- a single W adatom on one layer of pseudomorphic Ta on W(110): DFT (PBEsol) (remark: not checked against measurements; the added element's arrangement is assumed) minimum activation energy for surface diffusion by hopping 0.643 eV
- one adsorbed In atom on an Cu(111) substrate: r²SCAN+rVV10 (remark: this method missed its lab check on barriers) minimum activation energy for surface diffusion by hopping 0.031 eV
- single Ir adatom on H/Ru(0001) (θ_H = 1 ML in fcc hollows): r²SCAN+rVV10 (remark: this method missed its lab check on barriers; the adatom is metastable, as it's lower once it enters or rearranges the surface; it may sink or react before it hops) minimum activation energy for surface diffusion by hopping 1.051 eV
- single Mo adatom on the Mo_0.75Pd_0.25 surface alloy on Mo(110) (alloyed in the top layer only): RPBE (remark: not checked against measurements; the added element's arrangement is assumed) minimum activation energy for surface diffusion by hopping 1.201 eV, adatom–substrate atom exchange barrier 0.909 eV